We ran PBEsol on rutile-type calcium bromide(001) surface (d<sub>slab</sub> = 11.0 Å) and found that its electron affinity (EA) is 1.68 eV.
We ran PBEsol on orthorhombic distrontium silicide(010) surface (d<sub>slab</sub> = 10.3 Å) and found that its electron affinity (EA) is 2.51 eV.
We ran LDA on Sc<sub>2</sub>InAl<sub>3</sub>N<sub>6</sub>(10-10) surface [No. 157] (d<sub>slab</sub> = 14.8 Å) and found that its electron affinity (EA) is 2.39 eV.
When a 2D form of Ge<sub>2</sub>PBr [No. 31] (thickness of 2 layers) is calculated with HSEsol, the electron affinity (EA) is 4.25 eV.